ordered Sn0.5Ge0.25Si0.25O2 (space group No. 10), ε_biax = +4.5% in the (001) plane, all other strains zero by DFT (PBEsol) → harmonic average of the effective mass of holes over crystal directions 3.402 m_0, E_strained − E_unstrained 61.32 meV/atom, mean in-plane stress (negative in compression) 19.52 GPa
KH2PO3S (space group No. 8), under biaxial strain of +2% in the (100) plane by rSCAN (remark: doubtful) → harmonic average of the effective mass of holes over crystal directions 7.244 m_0